Calculated properties

Within DFT-PBEsol, NbK3O2S2 (Fmm2, No. 42) is found to have a direction-averaged optical dielectric constant of 3.082 and a zero-frequency electronic refractive index (directional average) of 1.756.
Within DFT-r2SCAN, GaHg2AgSe2S2 (Fmm2, No. 42) is found to have an aggregate shear-wave velocity VS of 1.544 km/s and a θD from elastic constants of 176.4 K.
Within SevenNet-l3i5 (machine-learned potential), a neutral ruthenium vacancy (site 2 of 3) in InRu3Sc4 (P4/mmm, No. 123) (relative to the pure elements, supercell of 32 atoms) is found to have a defect formation enthalpy ΔHf of 0.98 eV.
Al2ScN3 (P-6m2, No. 187) was studied in DFT-HSE06, where its computed widest DOS gap near the Fermi level EF equals 3.690 eV and its computed energy gap between occupied and unoccupied states equals 3.690 eV.
Within DFT-PBEsol, Al2AgBa (C2/m, No. 12) is found to have a cell volume per atom of 25.9 Å³/atom.
Within DFT-HSE06, an atomically thin sheet of CoFeTe4 (P2/m, No. 10) (layer number N = 1) is found to have a computed VBM–CBM gap of 0.00 eV.
Within r2SCAN+D3(BJ)-ATM, C40 niobium digermanide is found to have an electronic density of states near the Fermi level (within about 0.4 eV) of 0.330 states/eV per atom.
A neutral scandium vacancy (site 1 of 3) in Sc5S7 (C2/m, No. 12) (36-atom host supercell) was studied in r2SCAN+D3(BJ), where its electronic density of states near the Fermi level (within about 0.4 eV) equals 0.018 states/eV per atom.
Within DFT-HSE06, the (100) surface of Hf2TaSi2 (P4/mbm) (10.2 Å film) is found to have an electronic density of states near the Fermi level (within about 0.2 eV) of 0.500 states/eV per atom.
Within DFT-HSE06, OsScGe (P-62m, No. 189) (remark: doubtful: it includes the strain energy of another functional's geometry) is found to have a formation energy from the elements of -0.77 eV atom⁻¹.
Sc4P3S (Cmmm, No. 65) was studied in PET-MAD-S 1.6 (machine-learned potential), where its formation energy from the elements equals -1.85 eV atom⁻¹.
Within DFT-HSE06, a (100)-oriented surface of Cr2ScYO8 (I-4m2, No. 119) (6.9-Å-thick slab) is found to have a computed VBM–CBM gap of 2.24 eV.
Within HSEsol, ZnHg4Se2Te3 (Imm2, No. 44) is found to have a computed energy gap between occupied and unoccupied states of 0.000 eV.
A thin film exposing the (110) face of BiTl5Te4 (thickness: approx. 9 Å, indexing: ordered cell) was studied in HSE12s, where its ionization potential (IP) equals 4.68 eV.
Within DFT-HSE06, a (11-20)-oriented surface of BiCuSr (P-6m2, No. 187) (4.5-Å-thick slab) (remark: doubtful: it includes the strain energy of another functional's geometry) is found to have a specific surface energy of 0.64 J/m².
RuMnBaP2 (I-4m2, No. 119) was studied in SevenNet-l3i5 (machine-learned potential), where its stiffness matrix element C44 equals 32.59 GPa, its Poisson's ratio from the Hill-averaged bulk and shear moduli equals 0.293, its speed of sound (longitudinal, polycrystalline) equals 4.584 km/s, its aggregate shear-wave velocity VS equals 2.479 km/s and its θD from elastic constants equals 305.9 K.
K2RbI3 (Immm, No. 71) was studied in r2SCAN+rVV10+SOC, where its me* equals 0.34 m0.
Sn2Zn2Ca (I4/mmm, No. 139) was studied in DFT-PBEsol (remark: without LO-TO splitting), where its highest optical phonon frequency at Γ equals 253 cm-1.
Nb2Hf4C3N3 (P2/m, No. 10) was studied in DFT-r2SCAN, where its electronic density of states near the Fermi level (within about 0.4 eV) equals 0.267 states/eV per atom.
Ni10Si2Se3S (Amm2, No. 38) was studied in SG4, where its electronic density of states near the Fermi level (within about 0.4 eV) equals 0.562 states/eV per atom.
Within MACE-MPA-0 (machine-learned potential), a neutral Se-on-Bi antisite in Cu2BiInSe4 (I-42m) (32-atom cell, from the pure elements) is found to have a defect formation enthalpy ΔHf of 1.12 eV.
InLuBa2Se5 (P21, No. 4) was studied in HISS, where its computed widest DOS gap near the Fermi level EF equals 2.561 eV and its computed energy gap between occupied and unoccupied states equals 2.561 eV.
Within DFT-PBEsol, phosphorus-site arsenic in Al3InN3P (P3m1, No. 156) (1 of 4 replaced) is found to have an electronic density of states near the Fermi level (within about 0.4 eV) of 0.089 states/eV per atom.
A neutral oxygen vacancy (next to 1 Al and 1 Mo) in MoAl2Sr3O9 (P-3m1, No. 164) (relative to the pure elements, supercell of 45 atoms) was studied in r2SCAN+rVV10 (remark: doubtful: it includes the strain energy of another functional's geometry), where its defect formation enthalpy ΔHf equals 5.23 eV.